{"formula": "CrMoN5Sc2", "sg": "P3m1, No. 156", "xc": "r²SCAN", "energy above competing phases [meV/atom]": 66, "cohesive energy [eV/atom]": 5.83}
{"formula": "Al2BaO6Te", "sg": "P-1, No. 2", "xc": "r²SCAN", "energy above competing phases [meV/atom]": 75, "cohesive energy [eV/atom]": 5.48}
{"formula": "Ag3Ga2P3", "sg": "P1, No. 1", "xc": "r2SCAN+rVV10", "energy above competing phases [meV/atom]": 61, "states at Fermi level [per eV per atom]": 0.10}
{"formula": "MoSbO4", "sg": "I41md", "xc": "r2SCAN+U", "energy above competing phases [meV/atom]": 2}
{"formula": "BiMn2Sn", "sg": "Pnma, No. 62", "xc": "r²SCAN", "remark": "with spin-orbit coupling", "energy above competing phases [meV/atom]": 44}
{"formula": "Ti2CO2", "sg": "Pmn21", "xc": "r2SCAN+rVV10", "energy above competing phases [meV/atom]": 70, "cohesive energy [eV/atom]": 7.03, "states at Fermi level [per eV per atom]": 0.06}
{"formula": "Al2N6W3", "sg": "Cm, No. 8", "xc": "r²SCAN", "energy above competing phases [meV/atom]": -13}
{"formula": "Co6PtRh", "sg": "Fm-3m, No. 225", "xc": "r²SCAN", "energy above competing phases [meV/atom]": 28, "states at Fermi level [per eV per atom]": 0.69}
{"formula": "O5Ti2Zn2", "sg": "Cmc2_1, No. 36", "xc": "r2SCAN+U", "energy above competing phases [meV/atom]": 50}
{"formula": "Lu3O4", "sg": "P-1, No. 2", "xc": "r²SCAN", "energy above competing phases [meV/atom]": 54, "states at Fermi level [per eV per atom]": 0.01}
{"formula": "AsC3Sb5", "sg": "P-3, No. 147", "xc": "r2SCAN+rVV10", "energy above competing phases [meV/atom]": 15}
{"formula": "B46C13", "sg": "P1, No. 1", "xc": "r²SCAN", "energy above competing phases [meV/atom]": 25, "cohesive energy [eV/atom]": 6.60}